trigonal GeTe3 [#164], (21-31) face; r2SCAN+rVV10; specific surface energy: 0.33 J m⁻²
cubic Gd4PdGa12 [#229], (100) face; r2SCAN meta-GGA; specific surface energy: 1.16 J m⁻²
hexagonal Ti3WC4 [#194], (10-10) face; r2SCAN meta-GGA; specific surface energy: 2.54 J m⁻²
monoclinic Sm4RhSn4 [#12], (20-1) face; DFT (PBEsol); specific surface energy: 0.81 J m⁻²
tetragonal IrPt3Si2 [#122], (111) face; r2SCAN meta-GGA; specific surface energy: 2.01 J m⁻²
triclinic Bi3GeVMoO12 [#1], (010) face; r2SCAN meta-GGA (remark: may be polar); specific surface energy: 0.44 J m⁻²
orthorhombic NaFeO2 [#59], (100) face; r2SCAN+U+rVV10; specific surface energy: 0.69 J m⁻²
tetragonal Be2BPN4 [#82], (102) face; r2SCAN meta-GGA (remark: may be polar); specific surface energy: 2.76 J m⁻²
tetragonal V9Mn8Fe2 [#139], (001) face; r2SCAN meta-GGA; specific surface energy: 2.80 J m⁻²
MoC [I41md], (105) surface; r2SCAN meta-GGA; specific surface energy: 3.46 J m⁻²
rhombohedral Sc2TiTa2N5 [#166], (01-12) face; r2SCAN meta-GGA; specific surface energy: 2.04 J m⁻²
Ba2YInO5 [Ima2], (010) surface; r2SCAN meta-GGA; specific surface energy: 0.99 J m⁻²
La6Cu7Sb8 [R3], (40-41) surface; r2SCAN meta-GGA; specific surface energy: 0.93 J m⁻²
cubic Pd9As8 [#225], (111) face; r2SCAN+rVV10; specific surface energy: 1.02 J m⁻²
monoclinic Cs8(SH)4(SeH)3F [#6], (112) face; r2SCAN+rVV10; specific surface energy: 0.24 J m⁻²
Li3Sn7Te10 [P4/mmm], (001) surface; r2SCAN meta-GGA; specific surface energy: 0.19 J m⁻²